Compound & Symmetry & Theory & Remark & m$_e$* [mₑ] \\
\hline
Zn$_5$S$_3$Te$_2$ & Imm2 & BEEF-vdW & - & 0.12 \\
Li$_2$CsAs & R$\bar{3}$m & AM05 & - & 0.21 \\
Y$_2$MgO$_4$ & Cmcm & DFT-PBEsol & - & 0.95 \\
Cu$_2$ScLaO$_2$Te$_2$ & P4mm & MS2 & - & 0.84 \\
Be3CdSe2Te2 & Fmm2 & DFT-PBEsol & - & 0.33 \\
Cd4Cl3FAt4 & I-42m & r2SCAN+rVV10+SOC & doubtful: the gap is so narrow that the bands may be inverted & 0.13 \\
BSi$_2$P & I$\bar{4}$2d & v2-sregTM & doubtful & 0.30 \\
AlTlZnS$_4$ & I$\bar{4}$ & DFT (r2SCAN) & - & 0.29 \\
magnesium molybdate & P2$_1$/c & DFT-PBEsol & - & 3.30 \\
WCaS$_4$ & I4$_1$/a & DFT (r2SCAN) & - & 0.87 \\
Sc$_2$Rb$_2$F$_4$BrCl$_3$ & I4mm & r2SCAN+D3(BJ) & doubtful & 1.71 \\
Hg$_2$PbS$_3$ & Cc & DFT-PBEsol & - & 0.30 \\